Computed values

crystal & space group & case & method & remark & result \\
\hline
2H-tungsten disulphide & P6_3/mmc & Nb(W)-H(i) pair & hybrid DFT (HSE06) & - & binding energy (positive means attraction) for Fermi energy at the conduction band edge -0.09 eV \\
rhombohedral LaAlO3 & R-3c & Ca on La's site next to N on O's site & hybrid DFT (HSE06) & Ca_La–N_O(+6) may not be converged & binding energy (positive means attraction) for Ca(La)⁺ + N(O)⁴⁺ + h⁺ -> (Ca(La)-N(O))⁶⁺ 2.18 eV \\
molybdenite (molybdenum disulphide) & P6_3/mmc & N(S)-Re(Mo) pair & hybrid DFT (HSE06) & the donor level of Re_Mo is probably too deep & binding energy (positive means attraction) for Fermi energy at the valence band edge 0.29 eV; binding energy (positive means attraction) for Fermi energy at the conduction band edge 0.16 eV \\
alpha-quartz SiO2 & P3221 & Al on Si's site next to C on O's site & PBE0 & Al_Si–C_O(-1) is lower with its parts further apart & binding energy (positive means attraction) for Al(Si)⁻ + C(O)⁰ -> (Al(Si)-C(O))⁻ -0.42 eV \\